With HSE, we obtain for the (11-20) surface of SrCaCu2P2 (space group P-3m1) (6.0 Å film) an electron affinity (EA) of 3.06 eV.
With r²SCAN, we obtain for AlCoRhRu (space group P3m1, #156) a volume of 13.2 Å^3/atom.